Calculated properties

[r²SCAN+rVV10] amorphous La2Hf2O7, reaction Hf-O + H2 → Hf-H + H-O of one molecule with one Hf-O bond, at one 1.98 Å bond picked for a low transition state, with the attacked Hf bonded to 6 O, and the leaving O to 1 Hf and 2 La at angles of 106° and 128° to the bond, in the product (remark: a learned potential made the glass; other bonds change too; the attacked bond doesn't fully break): QTAIM charge of the attacked Hf center = 2.56 e, net atomic charge of the leaving O from Bader analysis = -1.34 e, Bader charge of the molecule-derived attacking H = -0.62 e, net Bader charge on the transferring H = 0.61 e
[PBEsol on r²SCAN geometries] TiTaN₂ (space group I4₁/amd), platinum diffusion by exchange with a vacancy, ordered compound, not a random alloy, X_N–V_N pair (X = migrating atom) (remark: not checked against measurements): vacancy–solute binding energy, positive for attraction = 0.69 eV
[PBEsol on HSE06 geometries] hexagonal gallium nitride, lithium in an interstitial position complexed with a manganese atom occupying a gallium lattice site, charge +1, spin 2, about C1 symmetry, nucleus: Ga with 4 N at 1.93 to 1.96 Å, 3.01 Å from the atom with the most spin (remark: the sign means little, as η is near 1): ⁶⁹Ga quadrupole coupling constant = -7.29 MHz
[r²SCAN+rVV10] adsorbate-free Ti(0001), N atom (in H3N2; bonded to 2 H and N, and to Ti of the surface) of the adsorbed product of the step N2H4 → NHNH2* + H* (N2H4 dissociates at a bond to H), surface coverage 0.84 nm⁻² (remark: the product may have lower forms): length of the N–H bond = 1.02 Å, length of the N–N bond = 1.46 Å, nitrogen–titanium bond distance to the surface = 2.17 Å, height z (z = 0 at the top heavy atom of the adsorbate-free surface) = 2.2 Å
[ωB97X-D3(BJ)] SiH₂(CH₃)₂ + H₂ → SiH₃CH₃ + CH₄ (gas-phase protonolysis): Δ‡S at 298 K and 1 bar (singlet PES, referenced to separated reactants) = -109.2 J/(mol K), ZPE contribution to ΔH‡ relative to the separated reactants on the singlet surface = 11.3 kJ mol⁻¹
[HSE06-D3(BJ)//r²SCAN+rVV10] amorphous SiO2 with 1.4 free OH per nm², etch step (*O)2SiF2 + HF(g) + H2O(g) → (*O)SiF3 + *OH + H2O(g) (HF breaking the Si-O back bond, with H2O as the proton's relay; once the site has reacted with 1 HF), at the Si that starts bonded to F at 1.58, F at 1.58, O at 1.59 and O at 1.60 Å, whose 1.60 Å bond breaks, 1.45 nm² cell (remark: not checked against measurements; a better way to the gas may need less; one patch of a glass that a learned potential made; one site of one small amorphous model; the surface is metastable, as it has a lower form): desorption energy of the gas-phase product = 1.11 eV
[r²SCAN with semicore states] amorphous-phase In₂O₃, O atom (bonded to 3 In at 2.02 to 2.12 Å) (the higher in coupling of 2 such), quenched structure 6, no defects (remark: such values missed their lab check; a learned potential made the glass): ¹⁷O quadrupolar coupling constant C_Q = 6.05 MHz
[r²SCAN+rVV10] β-Si₃N₄(101̄0) slab capped with 4.5 NH₂/nm² and 4.5 NH/nm², etch step (*N)3SiF + HF(g) → (*N)2SiF2 + *NH (HF breaking the Si-N back bond), 1.32 nm² supercell: theoretical energy gap E_g of the thin slab with its surface states prior to the reaction = 4.27 eV, theoretical band gap of the thin slab at the transition state, including surface states = 4.37 eV, theoretical band gap of the thin slab with adsorbed products, including surface states = 4.16 eV
[PBEsol] Cu (space group Fm-3m), adsorbed atomic Br on the (100) surface, unreconstructed, with the step along [011], on the vicinal (9 -1 1) surface with terraces 11.4 Å wide, one Br per 7.6 Å of step, with Br at the step, bonded to 2 Cu of the terrace, 2 Cu of the step's foot and 1 Cu of the step's edge: height relative to the unrelaxed step edge = 0.16 Å, signed horizontal distance from the ideal, unrelaxed step edge (downhill positive) = 2.84 Å, d_min(Br-Cu) = 2.51 Å
[optB86b-vdW on r²SCAN geometries] Ta₄N₃ (space group I4/mmm), ruthenium atom occupying a tantalum lattice site, vacancy-ordered rock-salt structure, lowest-energy inequivalent site (remark: not checked against measurements): Ru impurity formation energy, referenced to bulk Ru and bulk Ta = 2.31 eV
[PBE0-D3(BJ)/SMD//B3LYP-D4 with no outer waters] aqueous conversion of [Zn(C5H7NO4)(H2O)3] (trigonal bipyramidal, singlet, ligand bound by 1 amine N and 1 carboxyl O) to [Zn(C5H7NO4)(H2O)] (tetrahedral, singlet, ligand bound by 1 amine N and 2 carboxyl O), balanced by liquid water; ligand, in any protonation state: L-glutamate (remark: not checked against measurements): ΔG°(25 °C) = -3.9 kJ mol⁻¹
[binary-encounter-Bethe (BEB) theory on G0W0 levels//ωB97X-D3(BJ)] gaseous BMe2(OAc), name: (acetato)dimethylborane (remark: not checked against measurements): E(σ_max) for electron-impact ionization = 80 eV
[HSE06 ΔSCF on r²SCAN+rVV10 geometries] ZrO₂(1̄11) (monoclinic, hydroxylated, bridging OH at 4.5 nm⁻²), C atom (in C7H12NZr; bonded to 3 H and N; one of 2 alike) of the adsorbed product of the step O-Zr(C5H5)(NMe2)2* → O-ZrH(C5H5)(NMe2)* + MeN=CH2 (earlier: ZrCp(NMe2)3 binds at O-H and loses NMe2 as HNMe2), surface coverage 0.75 nm⁻² (remark: not checked against measurements; the product may have lower forms): ΔE_B(C 1s) vs. gas-phase CpZr[N(CH3)2]3 (C bonded to 3 H and N) = -0.71 eV
[ωB97X-D3(BJ)] bimolecular gas-phase exchange Ta(CH₃)₃Cl₂ + SiCl(CH₃)₃ → Ta(CH₃)₂Cl₃ + Si(CH₃)₄: Δ‡S at 298 K and 1 bar (singlet PES, referenced to separated reactants) = -204.0 J/(mol K), ZPE contribution to ΔH‡ relative to the separated reactants on the singlet surface = 10.9 kJ mol⁻¹
[transition-state theory on r²SCAN+rVV10] single N adatom on bare CoSi2(111), ending in a Si-Co-Si trilayer (remark: this method missed its lab check on barriers; the prefactor is assumed, and may be tenfold off): hopping rate per path in the easiest direction at 25 °C = 12 s⁻¹, hopping rate per path in the easiest direction at 100 °C = 3500 s⁻¹, hopping rate per path in the easiest direction at 250 °C = 2.3e+06 s⁻¹, hopping rate per path in the easiest direction at 400 °C = 9.2e+07 s⁻¹
[ωB97M-V/C-PCM//B3LYP-D4] conversion of Sc(OH)₂(OScCl₂(H₂O))(H₂O) into ScCl₃(H₂O) and Sc(OH)₃(H₂O) by reaction with HCl in water, pure water as a continuum only, non-dissociated solutes at 1 mol/L (remark: checked against only a few measurements): free-energy change ΔG from reactants to products at 25 °C = 4.1 kJ mol⁻¹
[HISS] an O vacancy with added H near the interface of amorphous Al2O3 on amorphous SiO2, 2.6 Å into the amorphous Al2O3 from interface 1 (remark: one site in one model; includes a wider rearrangement of the stack; a lower structure may be missing; the passivant doesn't stay bonded at the defect; its depth differs with its charge; not checked against measurements): defect passivation energy, H₂ molecule reference, mid-gap Fermi level of amorphous Al₂O₃ (negative = energy released) = 0.01 eV
[ωB97M-V/C-PCM//B3LYP-D4 with no outer waters] ligand substitution in aqueous medium ([Zr(OH)₄(H₂O)₂] + C₄H₆O₄ ⇄ [Zr(C₄H₄O₄)(OH)₂(H₂O)₂] + 2 H₂O), ligand, in any protonation state: succinate (remark: not checked against measurements, and ωB97M-V/SMD's mean absolute error on binding constants is 9.3 log units): logarithm of the equilibrium constant (log_10 K) at 25 °C = 5.6
[PBEsol on HSE06 geometries] 4H-SiC (space group P63mc), F on C's site next to vanadium (V, which isn't a vacancy) on Si's site, 4H polytype, charge -1, spin 3/2, on the hexagonal site of Si and the quasi-cubic site of C, about Cs symmetry, nucleus: V with 1 F at 1.97 Å and 3 C at 2.04 to 2.13 Å, part of the defect and with the most spin (remark: not checked against measurements): eQV_zz/h (⁵¹V) = 6.70 MHz
[r2SCAN] amorphous gallium zinc oxide with an atomic Ga:Zn ratio of 1:1, Zn atom (neighbours O at 1.88, 1.93, 1.99 and 2.07 Å; nearest metal Zn at 2.63 Å), quenched structure 3, no defects (remark: not checked against measurements; a learned potential made the glass): initial-state Zn 1s core-level shift (CLS) from the mean Zn binding energy in the defect-free film = 0.03 eV
[r2SCAN] amorphous In-Ga-Zn-O (In:Ga:Zn = 1:3:6), Zn atom (bonded to 4 O; 3.54 Å from the defect) at an O vacancy (charge 0; the missing O was bonded to 4 Zn; nearest metals Zn at 1.6 Å, Zn at 1.8 Å, Zn at 1.9 Å, Zn at 2.6 Å and Ga at 3.5 Å) (remark: such values missed their lab check; a learned potential made the glass): C_Q(⁶⁷Zn) = 19.0 MHz, electric field gradient asymmetry parameter = 0.41
[LAK] hydrogen interstitial in an amorphous HfO₂ capacitor stack with Ru(0001) electrodes, 4.2 Å from the outermost electrode plane at interface 1, in a-HfO₂, 10.5×10¹³ cm⁻² (remark: one site in one model; only one void was searched; not checked against measurements): ΔE_f at the gate-electrode Fermi level, H₂ molecules as reference = -0.02 eV
[r²SCAN+rVV10] bare β-Ga2O3(010), top Ga atom (originally bonded to 3 O) carrying 3 Cl and 1 en (the surface has 3 H on its O atoms; en = ethylenediamine), 1.37 nm² cell (remark: a state may be metastable; the surface is metastable, as it has a lower form): QTAIM charge of the Ga atom = 1.83 e, total ligand charge by Bader partitioning = -1.70 e, outward atomic displacement of Ga = 1.88 Å, shortest Ga–surface bond length = 1.91 Å, number of surface atoms still bonded to the Ga atom = 2
[HSE06 on r²SCAN+rVV10 geometries] Nd-doped polar orthorhombic ZrO₂ (Pca2₁) with Nd on 6.25% of cation sites and charge-compensating vacancies on 1.56% of O sites, Zr₃₀Nd₂O₆₃ SQS supercell, one configuration, matched to the polar phase's (001) plane at +2% biaxial strain, own lowest-energy orientation (remark: not checked against measurements): energy relative to the polar o-phase (Pca2_1) film = -14.2 meV per formula unit
[RPBE//rev-vdW-DF2] (CH₃)₃CNH₂ on Rh(111) with 3.0 preadsorbed PF₃ per nm², 1.01 nm² surface supercell (remark: the same calculation in rev-vdW-DF2 missed its lab check on clean surfaces): ΔE_ads (negative for stable adsorption) = -0.27 eV, change in adsorbate binding energy from the clean surface (positive = weakened, negative = strengthened) = 0.05 eV
[r2SCAN] TiN (titanium nitride) (space group Fm3̄m), tin diffusion by exchange with a vacancy, N-site substitutional–vacancy pair, vacancy also on the N site: q_Bader(Sn) at the transition state = -0.77 e, Sn magnetic moment at the saddle point = 0 Bohr magnetons, transition-state relaxation volume = 26.9 Å³, shortest Sn-Ti interatomic distance at the saddle point = 2.36 Å, shortest Sn-N interatomic distance at the saddle point = 2.43 Å
[r2SCAN] Mo (space group Im-3m), Ti-F pair (Ti on Mo's site and F off-centre on a vacant Mo site), 108-site supercell, 3.38 Å apart, on lattice sites 2.73 Å apart, sharing no host neighbours, F beside 5 Mo: d_min(F-Mo) = 2.18 Å, off-center displacement of F = 1.05 Å
[PBEsol on rescaled r²SCAN geometries] WN (space group Pm-3m), O trapped at a vacancy of N (remark: not checked against measurements; the lowest interstitial has a host atom off its site, which may take a high barrier to reach; in the undisturbed crystal it would dissolve less, bind to vacancies much more strongly and perhaps move faster): log10 of the vacancy concentration per host atom required to trap 50% of the O at 100 °C = -44.4, log10 of the vacancy concentration per host atom required to trap 50% of the O at 400 °C = -24.5, log10 of the vacancy concentration per host atom required to trap 50% of the O at 800 °C = -15.3
[PBE0-D3(BJ) on r²SCAN+rVV10 geometries] vitreous Zr₂Al₂O₇, reaction Zr-O + H2 → Zr-H + H-O of one molecule with one Zr-O bond, at one 2 Å bond selected for low product energy, attacked Zr coordinated by 6 O, leaving O by 3 Zr, Zr–O–Zr angles of 103° and 126° to the breaking bond (remark: a learned potential made the glass; the attacked bond doesn't fully break): theoretical zone-centre energy gap of the cell at the reaction's saddle point = 6.08 eV, theoretical supercell band gap at Γ in the product state = 5.90 eV
[r²SCAN+rVV10] bare cubic TaN(100), distorted, reaction MoO2Cl2 → MoO2Cl* + Cl* (dissociative adsorption), surface cell area 1.54 nm² (remark: not checked against measurements; its electronic state is in doubt; the ideal slab's distortion is peculiar to this cell): reaction energy for the lowest-energy site found, from separated reactants to product = -5.79 eV
[B3LYP-D4/C-PCM] second intermediate in the aqueous cleavage of the B-O bond of BF2-OSi(OH)3 (a cluster model of borosilicate glass) by two HF, 3 further explicit waters, etchant at 1 mol/L, its parts already together, associative path; at this point: adduct: length of the B–O bond to the leaving group = 1.531 Å
[PBEsol ΔSCF on r²SCAN+rVV10 geometries] adsorbate-free Pd(111), C atom (in C2H6N; bonded to 3 H and N; one of 2 alike) of the adsorbed product of the step Ti(NMe2)4 → Ti(NMe2)3* + NMe2*, surface coverage 0.95 nm⁻² (remark: its lab check passed, but had no case like this; the product may have lower forms): binding energy of the C 1s photoemission line (zero at the Fermi level, calibrated using one measured line) = 284.94 eV